a shorted capacitor of polar (Pca21) Hf0.5Zr0.5O2 (001) between W(110) electrodes, 8 cation planes thick, ordered alloy, bcc W strained to fit the film, abrupt single-domain model, polarization counted from cubic fluorite, with Zr in place of all the outermost cations at its top interface, polarized toward the top interface, planes counted from the interface that the polarization points away from | r²SCAN+rVV10 (remark: not checked against measurements) | layer-averaged cation Bader charge (cation layer 1) 2.45 e | layer-averaged cation Bader charge (cation layer 2) 2.67 e | layer-averaged cation Bader charge (cation layer 3) 2.67 e | layer-averaged cation Bader charge (cation layer 4) 2.67 e | layer-averaged cation Bader charge (cation layer 5) 2.67 e | layer-averaged cation Bader charge (cation layer 6) 2.67 e
wurtzite Al₀.₆₇Sc₀.₃₃N(0001) capacitor with short-circuited W(110) electrodes, 8 cation planes thick, ordered alloy with zigzag chains of the rarer cation, bcc W strained to fit the film, abrupt single-domain model, polarized from bottom to top, with one N moved from the film's outermost layer into the electrode at the top interface, one per 83 Å², neutral cell, planes counted from the interface that the polarization points away from | r²SCAN+rVV10 (remark: not checked against measurements) | layer-averaged cation Bader charge (cation layer 1) 2.18 e | layer-averaged cation Bader charge (cation layer 2) 2.22 e | layer-averaged cation Bader charge (cation layer 3) 2.23 e | layer-averaged cation Bader charge (cation layer 4) 2.23 e | layer-averaged cation Bader charge (cation layer 5) 2.23 e | layer-averaged cation Bader charge (cation layer 6) 2.22 e
Ru/o-ZrO₂/Ru stack in short circuit ((111)-oriented Pca2_1 film, (0001)-oriented metal), 6 cation planes thick, hcp Ru strained to fit the film, abrupt single-domain model, polarization counted from cubic fluorite, with 1/2 O removed and 1/2 F added for each outermost cation at its top interface, polarized toward the top interface, planes counted from the interface that the polarization points away from | r²SCAN+rVV10 (remark: not checked against measurements) | layer-averaged cation Bader charge (cation layer 1) 2.58 e | layer-averaged cation Bader charge (cation layer 2) 2.68 e | layer-averaged cation Bader charge (cation layer 3) 2.68 e | layer-averaged cation Bader charge (cation layer 4) 2.68 e | layer-averaged cation Bader charge (cation layer 5) 2.68 e | layer-averaged cation Bader charge (cation layer 6) 2.45 e
short-circuited CoSi₂(111)/wz-Al₀.₈₆B₀.₁₄N(0001)/CoSi₂(111) heterostructure with each electrode terminated by its Si plane, 8 cation planes thick, ordered alloy with zigzag chains of the rarer cation, fluorite-type CoSi2 strained to fit the film, abrupt single-domain model, planes counted from the interface that the polarization points away from | r²SCAN+rVV10 (remark: not checked against measurements; the electrode is strained by up to 7.1%; an electrode reconstructed) | layer-averaged cation Bader charge (cation layer 1) 2.37 e | layer-averaged cation Bader charge (cation layer 2) 2.37 e | layer-averaged cation Bader charge (cation layer 3) 2.37 e | layer-averaged cation Bader charge (cation layer 4) 2.37 e | layer-averaged cation Bader charge (cation layer 5) 2.37 e | layer-averaged cation Bader charge (cation layer 6) 2.37 e
a shorted capacitor of polar (Pca21) HfO2 (111) between Ru(0001) electrodes, 6 cation planes thick, hcp Ru strained to fit the film, abrupt single-domain model, polarization counted from cubic fluorite, polarized from bottom to top, with one O vacancy just above cation plane 1 from the bottom (by its place in the cubic fluorite), on a site that is threefold in the bulk, one per 45 Å², neutral cell, planes counted from the interface that the polarization points away from | r²SCAN+rVV10 (remark: not checked against measurements; the vacancy moved to another sort of site, and these values are for that one) | layer-averaged cation Bader charge (cation layer 1) 2.49 e | layer-averaged cation Bader charge (cation layer 2) 2.66 e | layer-averaged cation Bader charge (cation layer 3) 2.66 e | layer-averaged cation Bader charge (cation layer 4) 2.66 e | layer-averaged cation Bader charge (cation layer 5) 2.66 e | layer-averaged cation Bader charge (cation layer 6) 2.51 e